{"compound": "PtPd3Ni2Si3", "space_group": "Amm2, orthorhombic", "system": "uniaxially strained by +3% along [100], zero transverse strain", "method": "MS2", "density of states within about 0.2 eV of the Fermi energy [states/eV per atom]": 0.223}
{"compound": "Y4Pd4AlBi", "space_group": "P4/m, tetragonal", "system": "under uniaxial strain of +1.5% in the [100] direction", "method": "DFT-PBE", "density of states within about 0.2 eV of the Fermi energy [states/eV per atom]": 0.581, "uniaxial tensile stress (negative in compression) [GPa]": 1.119}
{"compound": "InCuAu2Sn2", "space_group": "Immm", "method": "DFT-PBE", "density of states within about 0.2 eV of the Fermi energy [states/eV per atom]": 0.387}
{"compound": "MgHg2ZnO4", "space_group": "Pmmm, orthorhombic", "system": "under 3 GPa", "method": "DFT-PBE", "density of states within about 0.2 eV of the Fermi energy [states/eV per atom]": 0.153}
{"compound": "rutile tantalum dioxide", "method": "DFT (r2SCAN)", "density of states within about 0.2 eV of the Fermi energy [states/eV per atom]": 0.385}
{"compound": "VPd5Br2", "system": "sheet", "method": "DFT (r2SCAN)", "density of states within about 0.2 eV of the Fermi energy [states/eV per atom]": 0.595, "degree of spin polarisation around EF [%]": 51.70, "highest spin magnetic moment among all atomic sites [Bohr magnetons]": 1.450}
{"compound": "AlCu", "space_group": "P63/mmc, hexagonal", "method": "DFT-PBE", "density of states within about 0.2 eV of the Fermi energy [states/eV per atom]": 0.428, "average vF [10⁵ m/s]": 9.603}
{"compound": "TiWC2", "space_group": "P4/mmm, tetragonal", "method": "revPBE", "density of states within about 0.2 eV of the Fermi energy [states/eV per atom]": 0.385, "average vF [10⁵ m/s]": 6.887, "Hill shear modulus [GPa]": 215.1, "Young's modulus (Voigt–Reuss–Hill average) [GPa]": 523.5, "elastic constant C11 [GPa]": 576.4, "elastic constant C12 [GPa]": 218.8}
{"compound": "HfRuPtSi2", "space_group": "I-4m2, tetragonal", "method": "RPBE", "density of states within about 0.2 eV of the Fermi energy [states/eV per atom]": 0.351}
{"compound": "PtNi3", "space_group": "Pmmm, orthorhombic", "method": "DFT-PBE", "density of states within about 0.2 eV of the Fermi energy [states/eV per atom]": 1.594, "average vF [10⁵ m/s]": 2.237, "degree of spin polarisation around EF [%]": -73.18, "highest spin magnetic moment among all atomic sites [Bohr magnetons]": 0.703, "intraband plasma frequency ωp (isotropic average) [eV]": 6.041, "ρ0λ averaged over transport directions [10⁻¹⁶ Ω m²]": 5.385}
{"compound": "Ru2Cu3Al3", "space_group": "P-6m2, hexagonal", "method": "DFT-PBE", "density of states within about 0.2 eV of the Fermi energy [states/eV per atom]": 0.457}
{"compound": "VOS", "space_group": "Pmn21, orthorhombic", "method": "DFT-PBEsol", "density of states within about 0.2 eV of the Fermi energy [states/eV per atom]": 0.535, "degree of spin polarisation around EF [%]": 25.41, "highest spin magnetic moment among all atomic sites [Bohr magnetons]": 0.741}
{"compound": "hafnium nitride", "space_group": "P63/mmc, hexagonal", "method": "DFT-PBEsol", "density of states within about 0.2 eV of the Fermi energy [states/eV per atom]": 0.265}
{"compound": "PbTi2ZrO6", "space_group": "I-42m, tetragonal", "method": "DFT (r2SCAN)", "density of states within about 0.2 eV of the Fermi energy [states/eV per atom]": 0.362, "degree of spin polarisation around EF [%]": 87.36, "highest spin magnetic moment among all atomic sites [Bohr magnetons]": 0.668}
{"compound": "Au2CuInSn4", "space_group": "P2/m, monoclinic", "system": "uniaxially strained by +2.25% along [100], zero transverse strain", "method": "WC", "density of states within about 0.2 eV of the Fermi energy [states/eV per atom]": 0.439}
{"compound": "TiZrPTe2", "system": "two-dimensional crystal, +1.2% in-plane uniaxial strain perpendicular to the shortest lattice vector", "method": "DFT-PBE", "density of states within about 0.2 eV of the Fermi energy [states/eV per atom]": 0.443, "strain energy per atom [meV per atom]": 1.073, "2D uniaxial stress σ (positive in tension) [N/m]": 1.269}
{"compound": "TaNb2N3", "space_group": "Immm, orthorhombic", "method": "DFT (LDA)", "density of states within about 0.2 eV of the Fermi energy [states/eV per atom]": 0.434}
{"compound": "HfTiN2", "space_group": "P4/mmm, tetragonal", "method": "rSCAN", "density of states within about 0.2 eV of the Fermi energy [states/eV per atom]": 0.398, "average vF [10⁵ m/s]": 7.535}
{"compound": "Ni3Cu3Sn2", "space_group": "Pm, monoclinic", "method": "DFT (LDA)", "density of states within about 0.2 eV of the Fermi energy [states/eV per atom]": 0.476}
{"compound": "Mo2PtNiSi4", "space_group": "Pm, monoclinic", "system": "constrained to the Ti2PtNiSi4 lattice", "method": "DFT-PBEsol", "density of states within about 0.2 eV of the Fermi energy [states/eV per atom]": 0.798}
{"compound": "hexagonal Ni2In", "space_group": "P63/mmc", "system": "at 6 GPa", "method": "DFT (LDA)", "remark": "doubtful: the average over energy may be far from the value at the Fermi level itself, and can even change the other way", "density of states within about 0.2 eV of the Fermi energy [states/eV per atom]": 0.632}
{"compound": "TiSnTe4", "space_group": "P2/m, monoclinic", "system": "under uniaxial strain of -2% in the [010] direction", "method": "PBE+D3(BJ)", "density of states within about 0.2 eV of the Fermi energy [states/eV per atom]": 0.548, "strain energy per atom [meV per atom]": 2.154, "uniaxial tensile stress (negative in compression) [GPa]": -1.086}
{"compound": "Sr2HfRuO6", "space_group": "C2/m, monoclinic", "system": "under biaxial strain of +4.5% in the (001) plane, other dimensions fixed", "method": "MS2", "density of states within about 0.2 eV of the Fermi energy [states/eV per atom]": 0.140, "degree of spin polarisation around EF [%]": -96.14, "highest spin magnetic moment among all atomic sites [Bohr magnetons]": 1.474}
{"compound": "W2O3Se3", "space_group": "Cmm2, orthorhombic", "system": "constrained to the W2O3S3 lattice", "method": "DFT (r2SCAN)", "density of states within about 0.2 eV of the Fermi energy [states/eV per atom]": 0.035}
{"compound": "Nb2WMo", "space_group": "P2/m, monoclinic", "method": "DFT-PBE", "density of states within about 0.2 eV of the Fermi energy [states/eV per atom]": 0.576, "average vF [10⁵ m/s]": 6.811}
{"compound": "indium monotelluride-II", "system": "under 4 GPa", "method": "DFT-PBE", "density of states within about 0.2 eV of the Fermi energy [states/eV per atom]": 0.449}
{"compound": "YP2", "space_group": "P6/mmm, hexagonal", "method": "DFT (LDA)", "density of states within about 0.2 eV of the Fermi energy [states/eV per atom]": 0.396, "average vF [10⁵ m/s]": 9.120}
{"compound": "BiSi3", "space_group": "Im-3m", "system": "+2% biaxial strain in the (001) plane", "method": "WC", "density of states within about 0.2 eV of the Fermi energy [states/eV per atom]": 0.558, "strain energy per atom [meV per atom]": 10.34, "mean biaxial stress (tension positive) [GPa]": 3.822}
{"compound": "Co4Pd", "space_group": "Cmcm, orthorhombic", "system": "under uniaxial strain of +1.5% in the [100] direction", "method": "DFT-PBE", "density of states within about 0.2 eV of the Fermi energy [states/eV per atom]": 0.891, "degree of spin polarisation around EF [%]": -65.20, "highest spin magnetic moment among all atomic sites [Bohr magnetons]": 1.893, "strain energy per atom [meV per atom]": 1.449, "uniaxial tensile stress (negative in compression) [GPa]": 2.373}
{"compound": "diniobium carbide", "space_group": "P-3m1, trigonal", "system": "-1% equibiaxial strain in (0001)", "method": "DFT-PBE", "density of states within about 0.2 eV of the Fermi energy [states/eV per atom]": 0.458, "strain energy per atom [meV per atom]": 4.148, "mean biaxial stress (tension positive) [GPa]": -4.889}
{"compound": "NaZn2Ge2", "space_group": "I4/mmm", "system": "-1% uniaxial strain along [001]", "method": "PBE+D3(BJ)", "density of states within about 0.2 eV of the Fermi energy [states/eV per atom]": 0.195, "strain energy per atom [meV per atom]": 0.760, "uniaxial tensile stress (negative in compression) [GPa]": -1.148}
{"compound": "palladium silicide", "space_group": "P63/mmc, hexagonal", "system": "under 3 GPa", "method": "AM05", "density of states within about 0.2 eV of the Fermi energy [states/eV per atom]": 0.441}